Simulation summary

1. indium gallium germanide InGa2Ge2 in #139: r2SCAN spectral extent of optical hyperbolicity 0.00 eV, mean imaginary part of the interband dielectric function from 800 to 2500 nm 50
2. Y4Mg3Ir in P4/mmm: r2SCAN G-modulus 25.3 GPa, modulus of elasticity in tension 65.6 GPa, Poisson's ratio ν 0.30, ρ 5.05 g/cm3, K 51.4 GPa, universal elastic anisotropy index 2.3
3. double perovskite Ba2LuReO6: r2SCAN ratio of absorption cross-section to particle volume for a small sphere suspended in water at wavelengths of 400 to 700 nm 0.37 μm²/μm³, ratio of absorption cross-section to particle volume for a small sphere suspended in water at wavelengths of 700 to 1350 nm 8.9 μm²/μm³
4. lanthanum yttrium selenide La3YSe4 in #65: r2SCAN+rVV10 11 component of the elastic stiffness tensor in Voigt notation 124 GPa, 12 component of the elastic stiffness tensor in Voigt notation 21.5 GPa, 13 component of the elastic stiffness tensor in Voigt notation 90.6 GPa, 22 component of the elastic stiffness tensor in Voigt notation 192 GPa, 23 component of the elastic stiffness tensor in Voigt notation 19.9 GPa, 33 component of the elastic stiffness tensor in Voigt notation 124 GPa
5. CeOBr2 in #194: r2SCAN+rVV10 enthalpy of formation -2.5 eV per atom
6. zinc rhodium tin sulfide ZnRhSnS4 in #74, Mössbauer hyperfine parameters of 119Sn: r2SCAN QS(Sn) 0.53 mm/s, principal component of the electric field gradient at the tin site -6.39 ×10²¹ V/m², tin electric field gradient (EFG) asymmetry parameter 0.01
7. Cs2SnTe2Se in #12: r2SCAN+rVV10 44 component of the elastic stiffness tensor in Voigt notation 3.0 GPa, 55 component of the elastic stiffness tensor in Voigt notation 7.9 GPa, 66 component of the elastic stiffness tensor in Voigt notation 1.8 GPa, 15 component of the elastic stiffness tensor in Voigt notation 5.2 GPa, 25 component of the elastic stiffness tensor in Voigt notation -1.1 GPa, 35 component of the elastic stiffness tensor in Voigt notation -3.8 GPa
8. V-W-Cr compound VW4Cr3 in #123: r2SCAN 3d-projected electron count per V site in the occupied bands 3.9, mean energy of the filled vanadium 3d states measured from the Fermi level -1.97 eV, 5d-projected electron count per W site in the occupied bands 4.9, mean energy of the filled tungsten 5d states measured from the Fermi level -2.92 eV, 3d-projected electron count per Cr site in the occupied bands 5.2, mean energy of the filled chromium 3d states measured from the Fermi level -2.29 eV